When Ta5Mo6Fe in Immm (element: Fe) is calculated with r2SCAN meta-GGA, the range of the isomer shifts of ⁵⁷Fe's sites is 0.00 mm/s and the quadrupole splitting of ⁵⁷Fe is 0.07 mm/s.